DFT results

Crystal; Symmetry; Method; Remark; Result
Al4AsP3; #25; LAK; doubtful; harmonic average of the effective mass of holes over crystal directions 0.393 mₑ
AgCaCu; #74; DFT (r2SCAN); -; "mass density 5.983 g/cm3; average nearest-neighbour interatomic distance 2.857 Å; cell parameter a 5.375 Å; b-axis length 5.677 Å; lattice parameter c 7.695 Å; average distance from the Cu site to its 6 nearest neighbors 2.724 Å"